Calculated properties

MgSc4AgZn2 (space group C2/m)
functional: MACE-MPA-0 (machine-learned potential)
volume per atom: 20.2 Å^3/atom

WCoGe2Si2 (space group P4/mmm, No. 123)
functional: HSE12s
DOS within ~0.4 eV of EF: 0.175 states/eV per atom

Mn2Rh2CoIrSi2 (space group P-4m2)
functional: PBEsol
calculated band-gap energy: 0.00 eV

Ta3NbW8 (space group P3m1, No. 156), neutral Nb_Ta center (next to 8 W), relative to the pure elements, supercell of 36 atoms
functional: mBEEF
remark: doubtful: it includes the strain energy of another functional's geometry
formation energy: 0.07 eV